Calculated properties

r²SCAN+rVV10 gives orthorhombic Sr5Si2P6 [Pbam] (evaluated at temperature T = 300 K) a median phonon MFP for thermal transport of 23 nm, a κ-weighted median phonon speed of 2.5 km/s and a median phonon lifetime (heat-carrying modes) of 9.3 ps.
r2SCAN predicts that cubic CeCr2Al20 [Fd-3m] has an average vibrational frequency of the cerium atoms of 118 cm⁻¹, an average vibrational frequency of the chromium atoms of 231 cm⁻¹ and an average vibrational frequency of the aluminum atoms of 245 cm⁻¹.
r2SCAN predicts that SrZrTeO6 [P-31c] has an ω_max of 720 cm⁻¹, a maximum ωLO(Γ) of 720 cm⁻¹, a phonon band centre of 364 cm⁻¹, a Debye temperature θD from the average phonon frequency of 698 K, a largest gap in the phonon spectrum of 68 cm⁻¹ and an energy of zero-point lattice vibrations of 67.7 meV atom⁻¹.
r2SCAN gives orthorhombic Sm3SbO7 [Cmcm] an ε∞ of 4.06, a phonon contribution to the static permittivity of 29.4, a refractive index of 2.02, a Δn of 0.009, a below-gap reflectance of 0.113 and an electronic polarisability of 18.6 Å³ per formula unit.
r2SCAN gives BiGeF7 [P21] a phonon contribution to the Helmholtz free energy (T = 50 K) of 52 meV atom⁻¹, a phonon contribution to the Helmholtz free energy (T = 100 K) of 50 meV atom⁻¹, a phonon contribution to the Helmholtz free energy (T = 200 K) of 36 meV atom⁻¹, a phonon contribution to the Helmholtz free energy (T = 298 K) of 14 meV atom⁻¹, a phonon contribution to the Helmholtz free energy (T = 600 K) of -92 meV atom⁻¹ and a phonon contribution to the Helmholtz free energy (T = 1000 K) of -289 meV atom⁻¹.
r²SCAN + spin-orbit coupling gives Ga2Se2S [Cc] an intrinsic Seebeck coefficient along the direction of highest electrical conductivity at 900 K of -512 uV/K, an intrinsic S at T = 900 K along the principal axis with the second-largest σ of -767 uV/K and a Seebeck coefficient α without doping (third most conductive axis, T = 900 K) of -876 uV/K.
r2SCAN predicts that benitoite (BaTiSi3O9) (evaluated at temperature T = 600 K) has a median phonon MFP for thermal transport of 2.6 nm, a κ-weighted median phonon speed of 2.6 km/s and a median phonon lifetime (heat-carrying modes) of 1.3 ps.
r²SCAN+rVV10 gives trigonal Gd2GeCl2 [P-3m1] (evaluated at temperature T = 600 K) a phonon frequency below which 50% of the heat is carried for a grain size of 100 nm of 56 cm⁻¹ and a phonon frequency below which 90% of the heat is carried for a grain size of 100 nm of 115 cm⁻¹.
r2SCAN gives marcasite-type RuTe2 [Pnnm] a lattice dilation term of the bandgap temperature coefficient at 300 K of -0.14 meV/K, a lattice expansion contribution to the zero-point renormalization of the band gap of -14 meV and a ΔEg(300 K) from thermal expansion (incl. zero-point) of -46 meV.
r²SCAN and r²SCAN+rVV10 predicts that trigonal CsCu3S2 [P-3m1] has an ε∞ of 5.01, a phonon contribution to the static permittivity of 1.45, a refractive index of 2.24, a Δn of 0.512, a below-gap reflectance of 0.146 and an electronic polarisability of 21.5 Å³ per formula unit.
HSE06 + spin-orbit coupling predicts that holes in HfTi2Ni3PdAs4 [Pm] has a thermoelectric power at 900 K and a carrier density of 1e+18 cm⁻³ of -9 uV/K, a thermoelectric power at 900 K and a carrier density of 1e+19 cm⁻³ of -8 uV/K, a thermoelectric power at 900 K and a carrier density of 1e+20 cm⁻³ of 0 uV/K and a thermoelectric power at 900 K and a carrier density of 1e+21 cm⁻³ of 45 uV/K.
r²SCAN+U+rVV10 gives Cr2O5 [Pmmn] (at 300 K) a median phonon MFP for thermal transport of 21 nm, a κ-weighted median phonon speed of 3.0 km/s and a median phonon lifetime (heat-carrying modes) of 6.4 ps.